Calculated properties

When the band of the rock of SiH2 bonded to Cl and Ge (one mode per cell) at the reacting site after the step SiH2Cl2(g) → SiH2Cl* + Cl* (at the two atoms of one dimer (bare Si and bare Ge)) on (001) face of silicon (2×1 structure, rest of the surface covered with H) (2.4 nm² cell) is calculated with rev-vdW-DF2 (remark: not checked against measurements; the product may have lower forms), the infrared intensity (per cell, field normal to the surface) is 0.0 km/mol.
We ran r2SCAN+rVV10 on the band of the wag of NH2 bonded to Hf and Si (one mode per cell) at the reacting site after the step N-H* + Hf(NEtMe)4 → N-Hf(NEtMe)3* + HNEtMe on β-phase Si3N4 (0001) surface with areal densities of 6.0 NH2/nm² and 6.0 NH/nm² (1.5 nm² cell) (remark: not checked against measurements; the product may have lower forms) and found that its infrared intensity (per cell, field normal to the surface) is 30 km/mol.